Calculated properties

At the binary-encounter-Bethe (BEB) theory on G0W0 levels//ωB97X-D3(BJ) level, gaseous YH(NEtMe)2 (name: bis(ethylmethylamido)hydridoyttrium) (remark: not checked against measurements) shows a Maxwell-averaged electron ionisation rate coefficient ⟨σv⟩ at Te = 2 eV of 1.5e-15 m³/s, a Maxwell-averaged electron ionisation rate coefficient ⟨σv⟩ at Te = 3 eV of 9e-15 m³/s, a Maxwell-averaged electron ionisation rate coefficient ⟨σv⟩ at Te = 5 eV of 4.9e-14 m³/s and a Maxwell-averaged electron ionisation rate coefficient ⟨σv⟩ at Te = 10 eV of 2.2e-13 m³/s.
At the binary-encounter-Bethe (BEB) theory on Hartree-Fock orbitals with an ωB97M-V threshold level, gaseous TiCp2Me (name: bis(cyclopentadienyl)(methyl)titanium) (remark: not checked against measurements) shows a Maxwell-averaged electron ionisation rate coefficient ⟨σv⟩ at Te = 2 eV of 1.4e-15 m³/s, a Maxwell-averaged electron ionisation rate coefficient ⟨σv⟩ at Te = 3 eV of 8.4e-15 m³/s and a Maxwell-averaged electron ionisation rate coefficient ⟨σv⟩ at Te = 5 eV of 4.5e-14 m³/s.
At the binary-encounter-Bethe (BEB) theory on G0W0 levels//ωB97X-D3(BJ) level, gaseous MoCl(OMe) (name: chloro(methoxo)molybdenum) (remark: not checked against measurements) shows a Maxwell-averaged electron ionisation rate coefficient ⟨σv⟩ at Te = 2 eV of 6.4e-16 m³/s, a Maxwell-averaged electron ionisation rate coefficient ⟨σv⟩ at Te = 3 eV of 4.3e-15 m³/s, a Maxwell-averaged electron ionisation rate coefficient ⟨σv⟩ at Te = 5 eV of 2.4e-14 m³/s and a Maxwell-averaged electron ionisation rate coefficient ⟨σv⟩ at Te = 10 eV of 1.1e-13 m³/s.
At the binary-encounter-Bethe (BEB) theory on G0W0 levels//ωB97X-D3(BJ) level, gaseous ZnCl(NSi2H6) (name: chloro(disilylamido)zinc) (remark: not checked against measurements) shows a Maxwell-averaged electron ionisation rate coefficient ⟨σv⟩ at Te = 2 eV of 3.1e-16 m³/s, a Maxwell-averaged electron ionisation rate coefficient ⟨σv⟩ at Te = 3 eV of 3e-15 m³/s, a Maxwell-averaged electron ionisation rate coefficient ⟨σv⟩ at Te = 5 eV of 2.1e-14 m³/s and a Maxwell-averaged electron ionisation rate coefficient ⟨σv⟩ at Te = 10 eV of 1.1e-13 m³/s.